Simulation summary

compound & space group & case & method & remark & result & expt. \\
\hline
CdIn2SnAs4 & I-42m & - & PBEsol & - & elastic stiffness coefficient c$_{44}$ 33.99 GPa; Hill-averaged Poisson ratio 0.302; isotropic aggregate V$_P$ 3.974 km s⁻¹; S-wave velocity of the polycrystalline material 2.116 km s⁻¹; elastic Debye temperature θ$_D$ 231.7 K & - \\
AuTi$_4$SiN$_2$ & P-6m2 & - & PET-OMat-S (machine-learned potential) & - & E$_f$ -1.19 eV/atom & - \\
delta′-NbN & P6$_3$/mmc & - & r2SCAN+SOC & doubtful: it includes the strain energy of another functional's geometry & E$_f$ -1.36 eV/atom & NbN (ε, hexagonal, P63/mmc): formation enthalpy = -234 kJ/mol \\
Fe$_4$TiSc & F-43m & - & r2SCAN & doubtful & net magnetic moment μ 1.14 μB per atom & - \\
Cs3AgTe & P63/m & -1.5% uniaxial strain along [0001] & HSE06 & without LO-TO splitting & highest phonon wavenumber at q = 0 (without LO–TO splitting) 145 1/cm & - \\
FeMgF$_6$ & R-3 & - & r2SCAN+rVV10 & - & mean atomic volume 11.5 Å³/atom & - \\
ScP$_2$ & P6/mmm & - & PET-OMAD-S (machine-learned potential) & - & minimum optical phonon frequency ω$_{min}$ at the Γ point (imaginary modes negative) 105.0 1/cm & - \\
Ti4GaAlN2 & P-6m2 & - & PET-MAD-S 1.6 (machine-learned potential) & without LO-TO splitting & highest phonon wavenumber at q = 0 (without LO–TO splitting) 589 1/cm & - \\